DFT results

Q: What does ωB97M-V//r²SCAN+rVV10 give for SiMe2(NMe2)2 adsorbed on α-cristobalite SiO2(101) with 4.9 Si-CH3 per nm² (coverage 0.61 per nm², intact) (remark: not checked against measurements)?
A: The binding energy to the surface (negative if bound) is -0.58 eV.

Task: estimate the r²SCAN+rVV10 result for the reaction HfCp(NMe2)3 → C11H22HfN3* + H* (by C-H scission; HfCp(NMe2)3 = (cyclopentadienyl)tris(dimethylamido)hafnium) at a full inhibitor layer of pivalic acid (bound by tBuCOOH → C5H9O2* + ½ H2; 3.4 per nm²), less one molecule per cell, on bare copper(111) (1.48 nm² cell) (remark: not checked against measurements; an unconfirmed saddle; the inhibitors move aside, over an unknown barrier).
Answer: transition-state energy referenced to the reactants at infinite separation 0.14 eV, energy barrier with respect to the adsorbed state 1.46 eV and ΔE_TS, inhibited minus uninhibited surface, each at its best site 0.78 eV